Simulation summary

1. amorphous indium gallium zinc oxide with In:Ga:Zn = 2:1:3: TASK (remark: a learned potential made the glass; not checked against measurements) mean m*_e (electron effective mass) 0.269 mₑ
2. amorphous In–Sb mixed oxide, In:Sb = 5:1 in at.%: HSE06 (remark: a learned potential made the glass; not checked against measurements) mean m*_e (electron effective mass) 0.221 mₑ
3. amorphous In-Si-Zn oxide (In:Si:Zn = 3:1:2): HSE06 (remark: a learned potential made the glass; not checked against measurements) mean m*_e (electron effective mass) 0.284 mₑ
4. amorphous In–Ga mixed oxide, In:Ga = 3:1 in at.%: HSE06 (remark: a learned potential made the glass; not checked against measurements) mean m*_e (electron effective mass) 0.230 mₑ